Computed values

* a-Ga-Zn-O (cation ratio Ga:Zn = 1:5), O atom (bonded to 4 Zn at 1.92 to 2.00 Å) (the lower in coupling of 2 such), pristine, quenched model 7: r2SCAN (remark: such values missed their lab check; a learned potential made the glass; the sign means little, as η is near 1) C_Q (e²qQ/h) of ¹⁷O 2.12 MHz, quadrupole asymmetry parameter η 0.97
* amorphous phase of In-Ga-Zn-O with 3:1:1 cation stoichiometry, O atom (bonded to 4 In at 2.15 to 2.34 Å), pristine, quenched model 6: HSE06 on r²SCAN geometries (remark: such values missed their lab check; a learned potential made the glass) C_Q (e²qQ/h) of ¹⁷O 4.06 MHz
* amorphous phase of In-Ga-Zn-O with 5:1:3 cation stoichiometry, O atom (bonded to 2 In and 1 Zn; to 3 In and 1 Zn without the defect; 3.44 Å from the defect) at an O vacancy (charge +2; the missing O was bonded to 3 In and 1 Zn; nearest metals Zn at 2.1 Å, In at 2.5 Å, In at 2.6 Å, In at 2.8 Å and Zn at 3.1 Å): LAK on r²SCAN geometries (remark: such values missed their lab check; a learned potential made the glass; includes a lasting rearrangement of the glass) C_Q (e²qQ/h) of ¹⁷O 4.10 MHz
* amorphous Ga-Zn oxide (Ga:Zn = 5:1), O atom (bonded to 3 Ga; 3.03 Å from the defect) at an O vacancy (charge 0; the missing O was bonded to 3 Ga; nearest metals Ga at 1.4 Å, Ga at 1.6 Å, Ga at 2.6 Å, Ga at 3.3 Å and Ga at 3.3 Å): LAK on r²SCAN geometries (remark: such values missed their lab check; a learned potential made the glass; includes a lasting rearrangement of the glass) C_Q (e²qQ/h) of ¹⁷O 2.62 MHz
* a-In-Zn-O (cation ratio In:Zn = 1:2), O atom (bonded to 1 In and 2 Zn; 2.87 Å from the defect) at an O vacancy holding one H (charge -1; as H on metal; the missing O was bonded to 2 In and 2 Zn; nearest metals In at 1.9 Å, Zn at 2.1 Å, Zn at 2.1 Å, In at 2.2 Å and Zn at 3.5 Å): HSE06 on r²SCAN geometries (remark: such values missed their lab check; a learned potential made the glass; it may ionize in a larger cell; metals trap two of the electrons, and in HSE06 such forms are almost never as stable as charge +1) C_Q (e²qQ/h) of ¹⁷O 4.76 MHz
* a-In-Ga-O (cation ratio In:Ga = 2:1), O atom (bonded to 4 In; 3.99 Å from the defect) at an O vacancy holding one H (charge -1; as H on metal; the missing O was bonded to 2 In and 1 Ga; nearest metals Ga at 1.9 Å, In at 2.1 Å, In at 2.3 Å, In at 3.2 Å and Ga at 3.3 Å): HSE06 on r²SCAN geometries (remark: such values missed their lab check; a learned potential made the glass; metals trap two of the electrons, and in HSE06 such forms are almost never as stable as charge +1) C_Q (e²qQ/h) of ¹⁷O 2.99 MHz
* a-In-Zn-O (cation ratio In:Zn = 2:1), O atom (bonded to 1 In and 3 Zn; 3.10 Å from the defect) at an O vacancy holding one H (charge -1; as H on metal; the missing O was bonded to 2 In and 2 Zn; nearest metals Zn at 1.8 Å, In at 1.8 Å, Zn at 2.3 Å, In at 2.3 Å and Zn at 3.3 Å): HSE06 on r²SCAN geometries (remark: such values missed their lab check; a learned potential made the glass; the structure isn't a minimum in HSE06; it may ionize in a larger cell; metals trap two of the electrons, and in HSE06 such forms are almost never as stable as charge +1; the sign means little, as η is near 1) C_Q (e²qQ/h) of ¹⁷O -2.35 MHz
* amorphous phase of In-Ga-Zn-O with 1:2:1 cation stoichiometry, O atom (neighbours Ga at 1.82 Å (which has 4 O), Ga at 1.87 Å (4 O), In at 2.24 Å (6 O); 2.72 Å from the defect) at an O vacancy holding one H (charge +1; as H on metal; the missing O was bonded to 2 Ga and 1 Zn; nearest metals Ga at 1.6 Å, Zn at 2.6 Å, Ga at 2.7 Å, Ga at 2.9 Å and Ga at 3.1 Å): HSE06 on r²SCAN geometries (remark: such values missed their lab check; a learned potential made the glass) C_Q (e²qQ/h) of ¹⁷O 5.56 MHz, quadrupole asymmetry parameter η 0.48